Simulation summary

ordered Hg0.4Zn0.6Se0.8Te0.2 (space group R3m) by Stillinger-Weber (force field) → bulk modulus 64 GPa